| crystal | symmetry | case | method | remark | result |
|---|---|---|---|---|---|
| hexagonal TmCuGe | P6_3mc | - | DFT (PBEsol) | doubtful | N(E) within ~0.2 eV of EF 2.837 states/eV per atom |
| Sn2BO3Br | P321 | - | LAK | - | electron band mass 0.77 m_e |
| tetragonal UAu2Si2 | P4/nmm | - | HSE06 hybrid DFT | not the ground state | net magnetization 0.5 μB per atom |
| Ca2ZrPdO6 | Fm-3m | on the lattice of Ba2ZrPdO6 | HSE06 hybrid DFT | - | theoretical lowest direct bandgap 2.929 eV |
| cubic VCo | Pm-3m | -1.5% uniaxial strain along [111] | WC | - | N(E) within ~0.2 eV of EF 1.062 states/eV per atom; ⟨vF⟩ 2.644 10⁵ m/s; DOS spin polarization near EF 68.20 %; maximum spin magnetic moment on a single atom 1.177 Bohr magnetons |
| CrMoPt2Ni12 | Cmmm | - | r2SCAN meta-GGA | - | net magnetization 0.4 μB per atom |
| tetragonal CrNi6Sn | P4/mmm | +2% uniaxial strain along [001] | DFT (PBEsol) | - | cell length a 3.566 Å; length of lattice vector c 7.298 Å; D_calc 9.356 g/cm^3; mean nearest-neighbour distance 2.476 Å; minimum first-shell coordination distance d_min of Ni 2.461 Å; maximum first-shell bond length around nickel 2.645 Å |
| orthorhombic LaCoAlGa | Cmc2_1 | - | PET-OMat-S (machine-learned potential) | - | frequency of the lowest Γ-point optical mode (negative values denote imaginary frequencies) 63.92 1/cm |
| orthorhombic Ni3Sb2 | Ibam | +2% biaxial strain in the (001) plane | DFT-LDA | - | theoretical electronic band gap 0.0 eV |
| trigonal CsGeSbI6 | P-31m | - | evGW0@r²SCAN | - | theoretical electronic band gap 1.4 eV |
| MgCd3Te4 | P-43m | - | BLYP | doubtful: it includes the strain energy of another functional's geometry | formation energy from the elements -0.6 eV/atom |
| monoclinic Pb2Si3O8 | C2/m | - | HSE06 hybrid DFT | - | theoretical lowest direct bandgap 4.879 eV |
| cubic LuCuO3 | Pm-3m | - | r2SCAN meta-GGA | - | D_calc 9.186 g/cm^3; mean nearest-neighbour distance 2.018 Å; cell length a 3.728 Å; average Lu-site bond length (12 nearest neighbors) 2.636 Å |
| orthorhombic BaSrMgS2I2 | Cmcm | - | DFT (PBEsol) | - | electron band mass 0.43 m_e |
| trigonal InCdGaF6 | P312 | - | HSE06 hybrid DFT | - | strong-absorption onset (α = 10 μm⁻¹) 4.352 eV; R at 589 nm 5.895 %; refractive index n (λ = 589 nm) 1.641; extinction coefficient κ (λ = 589 nm) 0.000; refractive index n (λ = 193 nm) 1.674; extinction coefficient κ (λ = 193 nm) 0.546 |
| orthorhombic LaPdPtGe2 | F222 | I-4m2 order | MACE-MPA-0 (machine-learned potential) | - | cell volume per atom 20 Å³/atom |